- CaLi<sub>2</sub>GeSe<sub>2</sub>S<sub>2</sub> [Fmm2]: HSE06 E<sub>f</sub> -1.26 eV per atom
- ordered Hf<sub>0.5</sub>Zr<sub>0.5</sub>Si<sub>2</sub>C<sub>3</sub> [Cm]: RPA@r2SCAN E<sub>f</sub> -0.12 eV per atom
- NbW3 [Immm]: HSE06 E<sub>f</sub> -0.06 eV per atom
- Rh3In4 [Cmmm]: HSE06 (remark: doubtful: it includes the strain energy of another functional's geometry) E<sub>f</sub> -0.61 eV per atom
- MgNaP [R-3m]: PBEsol+D3(BJ) (remark: doubtful: it includes the strain energy of another functional's geometry) E<sub>f</sub> -0.61 eV per atom
- ordered Sn<sub>0.5</sub>Si<sub>0.5</sub>O<sub>2</sub> [C222<sub>1</sub>]: r2SCAN E<sub>f</sub> -2.24 eV per atom
- Rb2TaSI5 [I4mm]: rSCAN (remark: doubtful: it includes the strain energy of another functional's geometry) E<sub>f</sub> -1.27 eV per atom
- MnRhPtZn [F-43m]: r2SCAN E<sub>f</sub> -0.59 eV per atom
- InZr<sub>2</sub> [I4/mmm]: LDA E<sub>f</sub> -0.29 eV per atom
- MgCu<sub>5</sub> [R32]: PET-OMat-S (machine-learned potential) E<sub>f</sub> -0.03 eV per atom
- TaNbWC2 [P2/m]: r2SCAN E<sub>f</sub> -0.49 eV per atom
- TlPdTiLi [F-43m]: BEEF-vdW E<sub>f</sub> -0.20 eV per atom
- NbInO<sub>4</sub> [I4<sub>1</sub>md]: r2SCAN+rVV10 E<sub>f</sub> -2.49 eV per atom
- InGeGaTe3 [P3m1]: r2SCAN E<sub>f</sub> -0.19 eV per atom
- Mg<sub>4</sub>SO<sub>3</sub> [Amm2]: PBEsol E<sub>f</sub> -2.21 eV per atom
- GaAsSiSe [P3m1]: rev-vdW-DF2 E<sub>f</sub> -0.28 eV per atom